First-principles data

Formula	Symmetry	Case	Theory	Remark	Result
B-O hydrolysis step in the dissolution of borosilicate glass by liquid water (cluster model BF2-OSi(OH)3)	-	associative pathway in pure water, 3 extra explicit H2O	ωB97M-V/C-PCM//B3LYP-D4	this method missed its lab check	Gibbs energy of the reactant complex relative to the separated reactants (25 °C) 8.2 kJ/mol; Gibbs energy of the first intermediate relative to the separated reactants (adduct, 25 °C) -30.9 kJ/mol; Gibbs energy of the second transition state relative to the separated reactants (3 H transfers, 25 °C) -5.0 kJ/mol; Gibbs energy of the second intermediate relative to the separated reactants (adduct, 25 °C) -8.4 kJ/mol; Gibbs energy of the third transition state relative to the separated reactants (B-O breaks, 25 °C) 6.8 kJ/mol; Gibbs energy of the product complex relative to the separated reactants (25 °C) -18.3 kJ/mol
a (001) superlattice of rutile TiO2 and ZrO2	-	3 and 3 cation planes in turn, stress-free, space group Amm2, the ideal rutile cell's axes a ≤ b, single domain at 0 K and fixed strain	GGA-PBEsol	the same calculation in r2SCAN+rVV10 missed its lab check; the cell is polar, so this may be a frozen ferroelectric's response; undoped rutile TiO2 comes out much too soft	permittivity between fields of ±1 MV/cm (normal to the layers) 84.7; polarization induced by 1 MV/cm (normal to the layers) 7.41 μC/cm²; energy density stored at 1 MV/cm (normal to the layers) 3.68 J/cm³
gas-phase reaction C6H5NH2 + SiH(OSiH3)3 → H2 + Si(OSiH3)3(NHC6H5)	-	second reactant: a molecular model of a hydride; surface modeled: silica	transition-state theory with Eckart tunneling on PW6B95-D3(BJ)//ωB97X-D3(BJ)	not checked against measurements	log10 of the rate constant in cm³ molecule⁻¹ s⁻¹ (100 °C, high-pressure limit) -37.0; log10 of the rate constant in cm³ molecule⁻¹ s⁻¹ (200 °C, high-pressure limit) -32.8; log10 of the rate constant in cm³ molecule⁻¹ s⁻¹ (300 °C, high-pressure limit) -30.0; log10 of the rate constant in cm³ molecule⁻¹ s⁻¹ (400 °C, high-pressure limit) -28.0
amorphous In-Ga-Zn oxide (In:Ga:Zn = 1:1:4)	-	O atom (bonded to 1 In and 3 Zn; 3.53 Å from the defect) at interstitial H (charge -1; as H on metal; nearest metals Zn at 1.7 Å, In at 2.0 Å, Zn at 2.4 Å, Zn at 3.1 Å and Ga at 3.3 Å)	r²SCAN	not checked against measurements; a learned potential made the glass; usually not the lowest form at this charge; without the cell's charged background, about 0.2 eV higher per unit of positive charge; with the core hole its sign may differ	initial-state O 1s binding-energy shift (relative to its element's mean in the defect-free film) -0.26 eV; initial-state O 1s binding-energy shift (relative to the same atom without the defect) 0.04 eV
a-InGaZnO4 cooled at a rate of 270 × 10¹² K/s	-	Ga atom (bonded to 4 O; 3.17 Å from the defect) at interstitial H (charge -1; as a hydroxyl; nearest metals Ga at 2.4 Å, In at 2.5 Å, Zn at 2.6 Å, In at 2.7 Å and Zn at 2.7 Å)	LAK on r²SCAN geometries	such values missed their lab check; a learned potential made the glass; it may ionize in a larger cell; metals trap two of the electrons, and in HSE06 such forms are almost never as stable as charge +1; includes a lasting rearrangement of the glass	quadrupole coupling C_Q of ⁷¹Ga 20.9 MHz
non-crystalline In2O3	-	O atom (bonded to 3 In; 2.71 Å from the defect) at interstitial H (charge -1; as a hydroxyl; nearest metals In at 2.7 Å, In at 2.7 Å, In at 2.8 Å, In at 3.0 Å and In at 3.1 Å)	LAK on r²SCAN geometries	such values missed their lab check; a learned potential made the glass; it may ionize in a larger cell; metals trap two of the electrons, and in HSE06 such forms are almost never as stable as charge +1	quadrupole coupling C_Q of ¹⁷O 4.02 MHz
wurtzite ZnO	-	Mn at the Zn position (Mn_Zn), total magnetic moment 4 μB for q = +1 and 5 μB for q = 0	r²SCAN + one-dimensional multiphonon theory with HSE06 coupling	from an extrapolated curve; such values missed their lab check badly, and real capture can be far faster	direct multiphonon capture cross-section at 300 K (hole capture at charge 0) 1e-14 cm²
clean (110) facet of Mo	-	reaction InCp → In* + C5H5* (InCp = (cyclopentadienyl)indium), supercell area of 1.12 nm²	RPBE//r²SCAN+rVV10	r2SCAN+rVV10 missed its lab check on barriers; a higher saddle may lie on the way	transition-state energy (relative to the separated reactants) -0.81 eV
θ-CuAl2 with Cu substituted on Al sites at the (112)[1-10] symmetric tilt grain boundary	-	antisite areal density 1/0.83 nm⁻²	r²SCAN	not checked against measurements; the fracture surfaces are metastable	Rice-Wang change in the work of separation per antisite atom (negative if embrittling) (antisite atom at its most stable site on either fracture surface) -0.13 eV; change in the work of separation per area (antisite atom at its most stable site on either fracture surface) -0.03 J/m²; free-surface segregation energy from a substitutional site in bulk CuAl2 (negative if bound) (antisite atom at its most stable site on either fracture surface) -0.87 eV
glassy MgSiO3	-	reaction Si-O + HF → Si-F + H-O of one molecule with one Si-O bond, for one 1.59 Å Si–O bond chosen for a low-energy transition state, attacked Si bonded to 4 O, leaving O bonded to 1 Si and 2 Mg at 90° and 135° to that bond	r²SCAN+rVV10	not checked against measurements; a learned potential made the glass; other bonds change too; the search is unsure in glasses with a metal; counted from a lower form of the glass	energy of the molecule beside the bond before it reacts (relative to the free gas and the empty glass) -1.11 eV
Si(100)-2×1 fully terminated by H–Si–Si–H dimers	-	reaction Si-H* + ZrCl4 → Si-Cl* + ZrHCl3 (ligand's swap with surface hydrogen), simulation cell of area 1.18 nm²	r²SCAN+rVV10	-	length of the new Si-Cl bond in the product 2.08 Å
bare Ru(0001) versus amorphous Si3N4 with 4.3 NH2 and 4.3 NH per nm²	-	initial uptake of bis(2,4-dimethylpentadienyl)ruthenium after the inhibitor bis(dimethylamino)dimethylsilane (100 Pa; a full layer wherever it stays), under 10 Pa of precursor	transition-state theory on r²SCAN+rVV10 (no better than guessing on published processes)	this method missed its lab check on sticking probabilities; first steps on ideal surfaces, not a film's selectivity; one patch of a glass that a learned potential made; the slab has a lower form; this approach missed its lab check on selectivity; uptake on Ru(0001) may be too high	log10 of the uptake rate on Ru(0001) over that on Si3N4 (150 °C) -7.3; log10 of the uptake rate on Ru(0001) over that on Si3N4 (250 °C) -7.6; log10 of the uptake rate on Ru(0001) over that on Si3N4 (350 °C) -7.4
Σ37 (610)[001] symmetric tilt grain boundary in CsCl-type IrAl	-	-	LAK + Landauer transport	the same calculation in r2SCAN missed its lab check on pure metals' clean boundaries	specific resistance 5.95 fΩ m²; mean electron reflection probability 63.2 %; Landauer conductance per area 0.1063 ×10¹⁵ S/m²
(101) face of alpha-cristobalite SiO2 carrying 4.9 hydroxyls per square nanometre as single silanols	-	N atom (in NH2; bonded to 2 H, and to O of the surface; accepting an H bond from O, donating an H bond to O) of reacted NH (turned into NH2 (with H from the slab, on O)), coverage = 0.61/nm2	HSE06 ΔSCF on r²SCAN+rVV10 geometries	its lab check passed, but had no case like this; other products may be lower	core-level N 1s binding energy (from the vacuum level of the adsorbate-free surface, calibrated to one measured line) 406.94 eV
uncovered (111) face of iridium	-	N atom (bonded to 3 Ir of the surface) of adsorbed atomic N, coverage = 0.98/nm2	PBEsol ΔSCF on r²SCAN+rVV10 geometries	not checked against measurements	core-level N 1s binding-energy shift (relative to N bonded to 3 H in gaseous NH3, after adding the adsorbate-free surface's work function) -2.11 eV
hydroxylated monoclinic ZrO2(-111), with 4.5 bridging OH per nm²	-	reaction Mo(MeCp)(CO)2(NO) → Mo(MeCp)(CO)(NO)* + CO (Mo(MeCp)(CO)2(NO) = dicarbonyl(methylcyclopentadienyl)(nitrosyl)molybdenum), 1.33 nm² cell, gas at 10 Pa	transition-state theory on rev-vdW-DF2//r²SCAN+rVV10	this method missed its lab check on sticking probabilities; a lower path may exist	log10 of the rate constant of the reaction from the adsorbed state in s⁻¹ (250 °C) 3.3
aluminum nitride (AlN)	P6_3mc, #186	ordered alloy formed by replacing 1 out of every 4 Al atoms with Y, WZ structure, P3m1 Al3YN4 cell, charge state q = 0, Y substituted on whole (0001) planes, tension ∥ [0001], other σ_ij = 0	GGA-PBEsol	-	true tensile stress (at 1% tensile strain) 2.45 GPa; true tensile stress (at 2.5% tensile strain) 6.36 GPa; true tensile stress (at 5% tensile strain) 13.1 GPa; true tensile stress (at 7.5% tensile strain) 19.5 GPa; true tensile stress (at 10% tensile strain) 25.1 GPa; true tensile stress (at 12.5% tensile strain) 29.1 GPa
the intermediate in the aqueous cleavage of the Ga-O bond of Ga(OH)2(H2O)-OZn(OH)(H2O)2 (a cluster model of an oxide of In, Ga, Zn or Sn, such as IGZO or ITO) by HCl	-	3 further explicit waters, etchant at 1 mol/L, its parts already together, a path on which the metal first binds the new group; at this point: with the bond whole and a new group other than water on the metal	B3LYP-D4/C-PCM	-	Ga-O distance (bond to the leaving group) 1.876 Å; Ga-Cl distance (new bond) 2.221 Å; angle between the new bond and the bond to the leaving group 110 degrees
cleavage of the InO–F bond in gas-phase InOF	-	-	r²SCAN-D4//ωB97X-D3(BJ)	not checked against measurements	bond dissociation energy at 0 K 4.11 eV
oxygen vacancy in 2:3:1 amorphous In-Ga-Zn oxide (In:Ga:Zn cation ratio)	-	structure 8, 174 atoms per cell	HSE	a learned potential made the glass; not checked against measurements; the RPA puts such levels lower in energy; corrected for the glass's own relaxation	transition level below conduction band (+2/0, between each charge's most stable site) -0.07 eV
gaseous HfF	-	name: hafnium monofluoride	ωB97M-V//ωB97X-D3(BJ)	not checked against measurements; more diffuse functions might bind the anion more; the ion is at best metastable	adiabatic electron affinity -0.01 eV
monoclinic HfO2	P21/c	As on O's site, charge +1, on the O site with 3 Hf at 2.04 to 2.14 Å, atom: O with 1 As at 1.98 Å and 3 Hf at 2.09 to 2.21 Å, 2.0 Å from the defect	PBEsol ΔSCF on r²SCAN geometries	such values missed their lab check	core-level O 1s binding-energy shift (relative to the same site in the perfect crystal) 0.91 eV; core-level O 1s binding-energy shift (relative to the mean over O's sites in the perfect crystal) 0.68 eV
a-InZnO (In:Zn = 1:3)	-	O atom (bonded to 4 Zn; 2.64 Å from the defect) at interstitial H (charge -1; as H on metal; nearest metals Zn at 1.6 Å, Zn at 1.8 Å, Zn at 1.8 Å, Zn at 2.5 Å and Zn at 3.3 Å)	HSE06 on r²SCAN geometries	such values missed their lab check; a learned potential made the glass; usually not the lowest form at this charge	quadrupole coupling C_Q of ¹⁷O 0.79 MHz
interstitial H near the interface of SiO2 on Si0.75Ge0.25(001) strained to Si	-	1.0 Å into the Si0.75Ge0.25 from interface 2, bonded to 1 O at charge +1, bonded to 1 Si at charge -1	HSE	one site in one model	net spin moment (charge state 0) 1 μB; length of the H atom's shortest bond, to Si (charge state 0) 1.544 Å; intrinsic atomic orbital (IAO) charge of the H atom (charge state 0) -0.13 e; largest Hirshfeld spin of one atom, on Si (charge state 0) 0.32 μB